crystal  symmetry  system  theory  remark  result  experimental value
trigonal Ti3S4SeTe  P3m1, no. 156  at 8 gigapascals  GFN1-xTB (tight binding)  -  density of states within about 0.2 eV of the Fermi level 1.517 states/eV per atom  -
tetragonal Sr2ScNbO6  P4/mbm, no. 127  -  r²SCAN  -  volume 13.3 Å³ per atom  -
trigonal BeZn2Se2Te  P3m1, no. 156  under biaxial strain of +2.25% in the (10-10) plane  DD-r2SCANH  -  calculated band gap 1.57 eV  -
K2IrBr5  P4/mmm  -  MACE-MPA-0 (machine-learned potential)  -  elastic constant C44 3.26 GPa; Poisson's ratio (Hill average) 0.317; longitudinal speed of sound in a polycrystal 2.071 km/s; transverse speed of sound in a polycrystal 1.071 km/s; elastic Debye temperature 108.8 K  -
monoclinic TiNbO4  C2/m, no. 12  -  LDA+U  doubtful: the average over energy may be far from the value at the Fermi level itself, and can even change the other way  density of states within about 0.4 eV of the Fermi level 0.453 states/eV per atom  -
tetragonal Sr2TeSe2  I4/mmm, no. 139  -  r²SCAN  -  volume 31.2 Å³ per atom  -
Ta2MoSe2Te4  P3m1  -  rev-vdW-DF2  -  density of states within about 0.2 eV of the Fermi level 0.828 states/eV per atom  -
rhombohedral HgZn3STe3  R3m, no. 160  -  GGA-PBEsol  -  volume 27.2 Å³ per atom  -
Ba4Cu4TeSSe4  P-1  -  LDA  -  calculated smallest direct gap 0.719 eV  -
tetragonal TaSiP  P4/nmm, no. 129  -  r²SCAN  -  lattice constant a 3.426 Å; lattice constant c 7.715 Å; density 8.800 g/cm³; mean distance to the nearest neighbour 2.552 Å  -
cubic USi3  Pm-3m, no. 221  under biaxial strain of +0.5% in the (001) plane  HSE  -  lowest optical phonon at the zone centre (negative if imaginary) 187.3 cm⁻¹  -
tetragonal Pt4CuAl5  P4/mmm, no. 123  -  BLYP  -  density of states within about 0.2 eV of the Fermi level 0.287 states/eV per atom  -
α-Al4SiC4  -  [0001] axis strained uniaxially by -1%  HSE  -  lattice constant a 3.273 Å; lattice constant c 21.46 Å; density 3.071 g/cm³; mean distance to the nearest neighbour 1.925 Å; shortest distance from Al to its first shell of neighbours 1.894 Å; longest distance from Al to its first shell of neighbours 2.144 Å  unstrained Al4SiC4 (hexagonal, P63mc): density = 3.03 g/cm³; unstrained Al4SiC4 (hexagonal, P63mc): a = 3.281, c = 21.67 Å (XRD)
rhombohedral PdAu2Sn4  R-3m, no. 166  -  r²SCAN  -  formation energy -0.19 eV per atom  -
In2AlAs3  I4/mmm  -  r²SCAN  -  volume 21.5 Å³ per atom  -
trigonal NaAlS2  P-3m1, no. 164  -  r²SCAN  -  bulk modulus 66 GPa  -